Simulation summary

samarium nickel hydride SmNiH4 (space group Cmcm) by r2SCAN -> phonon-limited resistivity at 300 K along the most conductive direction (r2SCAN) 31.97 uOhm cm, resistivity ratio of the least conductive to the most conductive direction at the r2SCAN level 1.49, phonon-limited resistivity at 77 K from the Ziman formula (r2SCAN) 6.52 uOhm cm, temperature coefficient of the phonon-limited resistivity at 300 K 0.424 % per K, Drude momentum relaxation time at T = 300 K calculated with r²SCAN 8.9 fs, r2SCAN plasma frequency 3.73 eV
magnesium hafnium boride Mg2HfB6 (space group P6/mmm) by r2SCAN -> phonon-limited resistivity at 300 K along the most conductive direction (r2SCAN) 6.76 uOhm cm, resistivity ratio of the least conductive to the most conductive direction at the r2SCAN level 4.30, phonon-limited resistivity at 77 K from the Ziman formula (r2SCAN) 0.68 uOhm cm, temperature coefficient of the phonon-limited resistivity at 300 K 0.568 % per K, Drude momentum relaxation time at T = 300 K calculated with r²SCAN 18.1 fs, r2SCAN plasma frequency 4.42 eV
Ni3GaTe2 (space group P63/mmc) by r2SCAN -> phonon-limited resistivity at 300 K along the most conductive direction (r2SCAN) 15.15 uOhm cm, resistivity ratio of the least conductive to the most conductive direction at the r2SCAN level 14.90, phonon-limited resistivity at 77 K from the Ziman formula (r2SCAN) 3.71 uOhm cm, r2SCAN relative temperature coefficient of the electron-phonon resistivity, d(ln ρ)/dT, at 300 K 0.358 % per K, Drude momentum relaxation time at T = 300 K calculated with r²SCAN 14.0 fs, r2SCAN plasma frequency 3.98 eV
NiP (space group Pbca) by r2SCAN -> phonon-limited resistivity at 300 K along the most conductive direction (r2SCAN) 36.71 uOhm cm, resistivity ratio of the least conductive to the most conductive direction at the r2SCAN level 1.28, phonon-limited resistivity at 77 K from the Ziman formula (r2SCAN) 4.85 uOhm cm, temperature coefficient of the phonon-limited resistivity at 300 K 0.392 % per K, Drude momentum relaxation time at T = 300 K calculated with r²SCAN 18.0 fs, r2SCAN plasma frequency 2.55 eV
Hf2B2C (space group R-3m) by r2SCAN -> phonon-limited resistivity at 300 K along the most conductive direction (r2SCAN) 6.93 uOhm cm, resistivity ratio of the least conductive to the most conductive direction at the r2SCAN level 1.11, phonon-limited resistivity at 77 K from the Ziman formula (r2SCAN) 0.57 uOhm cm, temperature coefficient of the phonon-limited resistivity at 300 K 0.513 % per K, Drude momentum relaxation time at T = 300 K calculated with r²SCAN 34.3 fs, r2SCAN plasma frequency 4.38 eV
LiDy2Rh (space group Fm-3m) by r2SCAN -> phonon-limited resistivity at 300 K along the most conductive direction (r2SCAN) 17.81 uOhm cm, resistivity ratio of the least conductive to the most conductive direction at the r2SCAN level 1.00, phonon-limited resistivity at 77 K from the Ziman formula (r2SCAN) 3.41 uOhm cm, r2SCAN relative temperature coefficient of the electron-phonon resistivity, d(ln ρ)/dT, at 300 K 0.358 % per K, Drude momentum relaxation time at T = 300 K calculated with r²SCAN 13.0 fs, r2SCAN plasma frequency 4.60 eV
scandium magnesium nitride Sc2Mg3N (space group P-3m1) by r2SCAN -> phonon-limited resistivity at 300 K along the most conductive direction (r2SCAN) 19.53 uOhm cm, resistivity ratio of the least conductive to the most conductive direction at the r2SCAN level 3.05, phonon-limited resistivity at 77 K from the Ziman formula (r2SCAN) 2.58 uOhm cm, r2SCAN relative temperature coefficient of the electron-phonon resistivity, d(ln ρ)/dT, at 300 K 0.407 % per K, Drude momentum relaxation time at T = 300 K calculated with r²SCAN 12.7 fs, r2SCAN plasma frequency 3.91 eV
Zr4B2C2O (space group P-3m1) by r2SCAN -> phonon-limited resistivity at 300 K along the most conductive direction (r2SCAN) 10.18 uOhm cm, resistivity ratio of the least conductive to the most conductive direction at the r2SCAN level 4.64, phonon-limited resistivity at 77 K from the Ziman formula (r2SCAN) 0.82 uOhm cm, r2SCAN relative temperature coefficient of the electron-phonon resistivity, d(ln ρ)/dT, at 300 K 0.469 % per K, Drude momentum relaxation time at T = 300 K calculated with r²SCAN 20.6 fs, r2SCAN plasma frequency 4.15 eV
scandium niobium tin carbide Sc2Nb2SnC3 (space group P63/mmc) by r2SCAN -> phonon-limited resistivity at 300 K along the most conductive direction (r2SCAN) 19.81 uOhm cm, resistivity ratio of the least conductive to the most conductive direction at the r2SCAN level 3.47, phonon-limited resistivity at 77 K from the Ziman formula (r2SCAN) 3.39 uOhm cm, r2SCAN relative temperature coefficient of the electron-phonon resistivity, d(ln ρ)/dT, at 300 K 0.406 % per K, Drude momentum relaxation time at T = 300 K calculated with r²SCAN 11.9 fs, r2SCAN plasma frequency 3.98 eV
BaWRe2N6 (space group Amm2) by r2SCAN -> phonon-limited resistivity at 300 K along the most conductive direction (r2SCAN) 108.68 uOhm cm, resistivity ratio of the least conductive to the most conductive direction at the r2SCAN level 1.60, phonon-limited resistivity at 77 K from the Ziman formula (r2SCAN) 16.47 uOhm cm, r2SCAN relative temperature coefficient of the electron-phonon resistivity, d(ln ρ)/dT, at 300 K 0.447 % per K, Drude momentum relaxation time at T = 300 K calculated with r²SCAN 6.7 fs, r2SCAN plasma frequency 2.26 eV
scandium zirconium nitride ScZrN2 (space group R-3m) by r2SCAN -> phonon-limited resistivity at 300 K along the most conductive direction (r2SCAN) 12.97 uOhm cm, resistivity ratio of the least conductive to the most conductive direction at the r2SCAN level 1.08, phonon-limited resistivity at 77 K from the Ziman formula (r2SCAN) 0.72 uOhm cm, r2SCAN relative temperature coefficient of the electron-phonon resistivity, d(ln ρ)/dT, at 300 K 0.476 % per K, Drude momentum relaxation time at T = 300 K calculated with r²SCAN 8.6 fs, r2SCAN plasma frequency 6.55 eV
YMg3Hf12C4N12 (space group Im-3m) by r2SCAN -> phonon-limited resistivity at 300 K along the most conductive direction (r2SCAN) 17.84 uOhm cm, resistivity ratio of the least conductive to the most conductive direction at the r2SCAN level 1.00, phonon-limited resistivity at 77 K from the Ziman formula (r2SCAN) 1.74 uOhm cm, r2SCAN relative temperature coefficient of the electron-phonon resistivity, d(ln ρ)/dT, at 300 K 0.469 % per K, Drude momentum relaxation time at T = 300 K calculated with r²SCAN 11.1 fs, r2SCAN plasma frequency 4.96 eV
Sm-Pd-Ag compound SmPd5Ag4 (space group P-4m2) by r2SCAN -> phonon-limited resistivity at 300 K along the most conductive direction (r2SCAN) 6.84 uOhm cm
lithium zirconium nitride Li2Zr3N4 (space group R-3m) by r2SCAN -> phonon-limited resistivity at 300 K along the most conductive direction (r2SCAN) 59.86 uOhm cm, resistivity ratio of the least conductive to the most conductive direction at the r2SCAN level 25.89, phonon-limited resistivity at 77 K from the Ziman formula (r2SCAN) 11.09 uOhm cm, r2SCAN relative temperature coefficient of the electron-phonon resistivity, d(ln ρ)/dT, at 300 K 0.402 % per K, Drude momentum relaxation time at T = 300 K calculated with r²SCAN 3.2 fs, r2SCAN plasma frequency 4.18 eV
Ag-Sn compound Ag3Sn (space group Pm-3m) by r2SCAN -> phonon-limited resistivity at 300 K along the most conductive direction (r2SCAN) 8.10 uOhm cm, resistivity ratio of the least conductive to the most conductive direction at the r2SCAN level 1.00, phonon-limited resistivity at 77 K from the Ziman formula (r2SCAN) 1.76 uOhm cm, r2SCAN relative temperature coefficient of the electron-phonon resistivity, d(ln ρ)/dT, at 300 K 0.342 % per K, Drude momentum relaxation time at T = 300 K calculated with r²SCAN 9.2 fs, r2SCAN plasma frequency 8.10 eV
vanadium molybdenum hydride V2MoH (space group I-4m2) by r2SCAN -> phonon-limited resistivity at 300 K along the most conductive direction (r2SCAN) 12.38 uOhm cm, resistivity ratio of the least conductive to the most conductive direction at the r2SCAN level 1.88, phonon-limited resistivity at 77 K from the Ziman formula (r2SCAN) 1.37 uOhm cm, r2SCAN relative temperature coefficient of the electron-phonon resistivity, d(ln ρ)/dT, at 300 K 0.397 % per K, Drude momentum relaxation time at T = 300 K calculated with r²SCAN 16.1 fs, r2SCAN plasma frequency 4.55 eV
Dy-Cu-Al compound DyCu2Al2 (space group I4/mmm) by r2SCAN -> phonon-limited resistivity at 300 K along the most conductive direction (r2SCAN) 9.94 uOhm cm, resistivity ratio of the least conductive to the most conductive direction at the r2SCAN level 1.48, phonon-limited resistivity at 77 K from the Ziman formula (r2SCAN) 1.86 uOhm cm, r2SCAN relative temperature coefficient of the electron-phonon resistivity, d(ln ρ)/dT, at 300 K 0.364 % per K, Drude momentum relaxation time at T = 300 K calculated with r²SCAN 11.3 fs, r2SCAN plasma frequency 6.25 eV
PtGe2 (space group Pnnm) by r2SCAN -> phonon-limited resistivity at 300 K along the most conductive direction (r2SCAN) 18.65 uOhm cm, resistivity ratio of the least conductive to the most conductive direction at the r2SCAN level 2.18, phonon-limited resistivity at 77 K from the Ziman formula (r2SCAN) 4.93 uOhm cm, r2SCAN relative temperature coefficient of the electron-phonon resistivity, d(ln ρ)/dT, at 300 K 0.356 % per K, Drude momentum relaxation time at T = 300 K calculated with r²SCAN 9.4 fs, r2SCAN plasma frequency 4.35 eV
Pr-Ag-Al compound PrAg2Al3 (space group P6/mmm) by r2SCAN -> phonon-limited resistivity at 300 K along the most conductive direction (r2SCAN) 18.11 uOhm cm, resistivity ratio of the least conductive to the most conductive direction at the r2SCAN level 1.08, phonon-limited resistivity at 77 K from the Ziman formula (r2SCAN) 3.22 uOhm cm, r2SCAN relative temperature coefficient of the electron-phonon resistivity, d(ln ρ)/dT, at 300 K 0.360 % per K, Drude momentum relaxation time at T = 300 K calculated with r²SCAN 14.1 fs, r2SCAN plasma frequency 4.32 eV
Dy-Co-Ga compound DyCoGa5 (space group P4/mmm) by r2SCAN -> phonon-limited resistivity at 300 K along the most conductive direction (r2SCAN) 11.43 uOhm cm, resistivity ratio of the least conductive to the most conductive direction at the r2SCAN level 2.15, phonon-limited resistivity at 77 K from the Ziman formula (r2SCAN) 2.31 uOhm cm, r2SCAN relative temperature coefficient of the electron-phonon resistivity, d(ln ρ)/dT, at 300 K 0.358 % per K, Drude momentum relaxation time at T = 300 K calculated with r²SCAN 15.1 fs, r2SCAN plasma frequency 4.82 eV
K-Ba-Au compound KBaAu4 (space group P6/mmm) by r2SCAN -> phonon-limited resistivity at 300 K along the most conductive direction (r2SCAN) 14.79 uOhm cm, resistivity ratio of the least conductive to the most conductive direction at the r2SCAN level 3.73, phonon-limited resistivity at 77 K from the Ziman formula (r2SCAN) 4.49 uOhm cm, r2SCAN relative temperature coefficient of the electron-phonon resistivity, d(ln ρ)/dT, at 300 K 0.339 % per K, Drude momentum relaxation time at T = 300 K calculated with r²SCAN 14.6 fs, r2SCAN plasma frequency 4.14 eV
ScPd5As (space group P4/mmm) by r2SCAN -> phonon-limited resistivity at 300 K along the most conductive direction (r2SCAN) 12.18 uOhm cm, resistivity ratio of the least conductive to the most conductive direction at the r2SCAN level 1.79, phonon-limited resistivity at 77 K from the Ziman formula (r2SCAN) 2.90 uOhm cm, r2SCAN relative temperature coefficient of the electron-phonon resistivity, d(ln ρ)/dT, at 300 K 0.358 % per K, Drude momentum relaxation time at T = 300 K calculated with r²SCAN 30.0 fs, r2SCAN plasma frequency 3.08 eV
Li2Pd4As (space group P4/mmm) by r2SCAN -> phonon-limited resistivity at 300 K along the most conductive direction (r2SCAN) 27.65 uOhm cm, resistivity ratio of the least conductive to the most conductive direction at the r2SCAN level 1.01, phonon-limited resistivity at 77 K from the Ziman formula (r2SCAN) 5.39 uOhm cm, r2SCAN relative temperature coefficient of the electron-phonon resistivity, d(ln ρ)/dT, at 300 K 0.353 % per K, Drude momentum relaxation time at T = 300 K calculated with r²SCAN 8.3 fs, r2SCAN plasma frequency 4.60 eV
rhodium arsenide Rh2As (space group Fm-3m) by r2SCAN -> phonon-limited resistivity at 300 K along the most conductive direction (r2SCAN) 4.54 uOhm cm, resistivity ratio of the least conductive to the most conductive direction at the r2SCAN level 1.00, phonon-limited resistivity at 77 K from the Ziman formula (r2SCAN) 0.69 uOhm cm, r2SCAN relative temperature coefficient of the electron-phonon resistivity, d(ln ρ)/dT, at 300 K 0.364 % per K, Drude momentum relaxation time at T = 300 K calculated with r²SCAN 27.1 fs, r2SCAN plasma frequency 6.31 eV
Zr3C2N (space group P-3m1) by r2SCAN -> phonon-limited resistivity at 300 K along the most conductive direction (r2SCAN) 10.50 uOhm cm, resistivity ratio of the least conductive to the most conductive direction at the r2SCAN level 1.72, phonon-limited resistivity at 77 K from the Ziman formula (r2SCAN) 0.70 uOhm cm, temperature coefficient of the phonon-limited resistivity at 300 K 0.496 % per K, Drude momentum relaxation time at T = 300 K calculated with r²SCAN 15.1 fs, r2SCAN plasma frequency 5.16 eV
Sr-Rh-Ga-Al compound SrRhGa2Al4 (space group P4/mmm) by r2SCAN -> phonon-limited resistivity at 300 K along the most conductive direction (r2SCAN) 10.56 uOhm cm, resistivity ratio of the least conductive to the most conductive direction at the r2SCAN level 2.09, phonon-limited resistivity at 77 K from the Ziman formula (r2SCAN) 1.63 uOhm cm, r2SCAN relative temperature coefficient of the electron-phonon resistivity, d(ln ρ)/dT, at 300 K 0.380 % per K, Drude momentum relaxation time at T = 300 K calculated with r²SCAN 14.4 fs, r2SCAN plasma frequency 5.15 eV
Sc2H2S (space group P-3m1) by r2SCAN -> phonon-limited resistivity at 300 K along the most conductive direction (r2SCAN) 10.96 uOhm cm, resistivity ratio of the least conductive to the most conductive direction at the r2SCAN level 1.61, phonon-limited resistivity at 77 K from the Ziman formula (r2SCAN) 1.21 uOhm cm, r2SCAN relative temperature coefficient of the electron-phonon resistivity, d(ln ρ)/dT, at 300 K 0.421 % per K, Drude momentum relaxation time at T = 300 K calculated with r²SCAN 29.3 fs, r2SCAN plasma frequency 3.37 eV
Mg2AgB3 (space group R-3m) by r2SCAN -> phonon-limited resistivity at 300 K along the most conductive direction (r2SCAN) 8.32 uOhm cm, resistivity ratio of the least conductive to the most conductive direction at the r2SCAN level 3.06, phonon-limited resistivity at 77 K from the Ziman formula (r2SCAN) 0.72 uOhm cm, temperature coefficient of the phonon-limited resistivity at 300 K 0.562 % per K, Drude momentum relaxation time at T = 300 K calculated with r²SCAN 17.9 fs, r2SCAN plasma frequency 5.05 eV
thulium osmium silicide TmOs2Si2 (space group I4/mmm) by r2SCAN -> phonon-limited resistivity at 300 K along the most conductive direction (r2SCAN) 16.68 uOhm cm, resistivity ratio of the least conductive to the most conductive direction at the r2SCAN level 1.28, phonon-limited electrical resistivity at 77 K from the Ziman formula 3.33 uOhm cm, r2SCAN relative temperature coefficient of the electron-phonon resistivity, d(ln ρ)/dT, at 300 K 0.369 % per K, Drude momentum relaxation time at T = 300 K calculated with r²SCAN 10.9 fs, r2SCAN plasma frequency 4.79 eV
Ti3Nb2C3N2 (space group R-3m) by r2SCAN -> phonon-limited resistivity at 300 K along the most conductive direction (r2SCAN) 22.62 uOhm cm, resistivity ratio of the least conductive to the most conductive direction at the r2SCAN level 1.03, phonon-limited resistivity at 77 K from the Ziman formula (r2SCAN) 1.89 uOhm cm, r2SCAN relative temperature coefficient of the electron-phonon resistivity, d(ln ρ)/dT, at 300 K 0.438 % per K, Drude momentum relaxation time at T = 300 K calculated with r²SCAN 5.5 fs, r2SCAN plasma frequency 6.22 eV
palladium zinc arsenide PdZnAs (space group F-43m) by r2SCAN -> phonon-limited resistivity at 300 K along the most conductive direction (r2SCAN) 44.06 uOhm cm, resistivity ratio of the least conductive to the most conductive direction at the r2SCAN level 1.00, phonon-limited resistivity at 77 K from the Ziman formula (r2SCAN) 10.16 uOhm cm, r2SCAN relative temperature coefficient of the electron-phonon resistivity, d(ln ρ)/dT, at 300 K 0.340 % per K, Drude momentum relaxation time at T = 300 K calculated with r²SCAN 2.7 fs, r2SCAN plasma frequency 6.46 eV
TaVSi (space group Pnma) by r2SCAN -> phonon-limited resistivity at 300 K along the most conductive direction (r2SCAN) 20.14 uOhm cm, resistivity ratio of the least conductive to the most conductive direction at the r2SCAN level 1.69, phonon-limited resistivity at 77 K from the Ziman formula (r2SCAN) 2.97 uOhm cm, r2SCAN relative temperature coefficient of the electron-phonon resistivity, d(ln ρ)/dT, at 300 K 0.392 % per K, Drude momentum relaxation time at T = 300 K calculated with r²SCAN 18.3 fs, r2SCAN plasma frequency 3.25 eV